Formula & Space group & Theory & Remark & Highest zone-center phonon [cm-1] \\
\hline
tetragonal Ta$_{3}$NbCr$_{8}$ & P$\bar{4}$m2 & PBEsol & without LO-TO splitting & 420 \\